With rVV10, we obtain for TaS<sub>2</sub>H (R3m) a C13 of 12.20 GPa, a C33 of 51.82 GPa, a C44 of 12.06 GPa and a Hill-averaged Poisson ratio of 0.257.
With N12, we obtain for La<sub>2</sub>AsS (P4/mmm) a C13 of 21.93 GPa, a C33 of 187.9 GPa, a C44 of 26.75 GPa, a Hill-averaged Poisson ratio of 0.264, a longitudinal sound speed in the polycrystalline material of 4.673 km s⁻¹ and an aggregate shear-wave velocity V<sub>S</sub> of 2.647 km s⁻¹.
Calculations on Al<sub>2</sub>B<sub>4</sub>N<sub>5</sub>P (R3) with DFT (r2SCAN) yield a C13 of 85.15 GPa, a C33 of 349.7 GPa, a C44 of 91.25 GPa, a Hill-averaged Poisson ratio of 0.239, a longitudinal sound speed in the polycrystalline material of 11.37 km s⁻¹ and an aggregate shear-wave velocity V<sub>S</sub> of 6.659 km s⁻¹.
With DFT-PBEsol, we obtain for Mg<sub>2</sub>TiSn (P4/mmm) a C13 of 37.60 GPa, a C33 of 132.3 GPa, a C44 of 56.94 GPa, a direction-averaged ω<sub>p</sub> of 3.937 eV, an ω<sub>p</sub> (basal plane) of 4.162 eV and an intraband plasma frequency ω<sub>p</sub> (E ∥ c) of 3.442 eV.
With DFT-PBEsol, we obtain for ordered Mg<sub>0.375</sub>Hg<sub>0.125</sub>Zn<sub>0.5</sub>S (P3m1) a C13 of 45.21 GPa, a C33 of 117.7 GPa, a C44 of 18.50 GPa, a Hill-averaged Poisson ratio of 0.346, a longitudinal sound speed in the polycrystalline material of 4.992 km s⁻¹ and an aggregate shear-wave velocity V<sub>S</sub> of 2.423 km s⁻¹.
Calculations on NaAgC2 (P4/mmm) with DFT (LDA) yield a C13 of 4.97 GPa, a C33 of 478.9 GPa, a C44 of 3.84 GPa and a Hill-averaged Poisson ratio of 0.291.
Calculations on ordered Zn<sub>0.25</sub>Cd<sub>0.75</sub>Te (P3m1) with DFT (LDA) yield a C13 of 33.95 GPa, a C33 of 83.70 GPa, a C44 of 12.08 GPa, a Hill-averaged Poisson ratio of 0.361, a longitudinal sound speed in the polycrystalline material of 3.389 km s⁻¹ and an aggregate shear-wave velocity V<sub>S</sub> of 1.578 km s⁻¹.
Calculations on Cr2Sn (I4/mmm) with hybrid DFT (HSE06) yield a C13 of 127.8 GPa, a C33 of 320.4 GPa, a C44 of 101.2 GPa, a Hill-averaged Poisson ratio of 0.269, a longitudinal sound speed in the polycrystalline material of 6.187 km s⁻¹ and an aggregate shear-wave velocity V<sub>S</sub> of 3.476 km s⁻¹.
With DFT-PBEsol, we obtain for CsRbCd2P2 (P4mm) a C13 of 12.91 GPa, a C33 of 26.07 GPa, a C44 of 11.26 GPa, a Hill-averaged Poisson ratio of 0.229, a longitudinal sound speed in the polycrystalline material of 2.981 km s⁻¹ and an aggregate shear-wave velocity V<sub>S</sub> of 1.768 km s⁻¹.
Calculations on Ta<sub>2</sub>CuAl (I4/mmm) with hybrid DFT (HSE06) yield a C13 of 134.8 GPa, a C33 of 219.0 GPa, a C44 of 136.5 GPa and a Hill-averaged Poisson ratio of 0.314.
Calculations on CaPbSe<sub>2</sub> (R-3m) with DFT-PBEsol yield a C13 of 39.98 GPa, a C33 of 83.45 GPa, a C44 of 43.68 GPa, a Hill-averaged Poisson ratio of 0.260, a longitudinal sound speed in the polycrystalline material of 3.868 km s⁻¹ and an aggregate shear-wave velocity V<sub>S</sub> of 2.203 km s⁻¹.
Calculations on MgCdSSe (P63mc) with DFT-PBEsol yield a C13 of 37.13 GPa, a C33 of 86.92 GPa, a C44 of 13.39 GPa, a Hill-averaged Poisson ratio of 0.363, a longitudinal sound speed in the polycrystalline material of 4.287 km s⁻¹ and an aggregate shear-wave velocity V<sub>S</sub> of 1.986 km s⁻¹.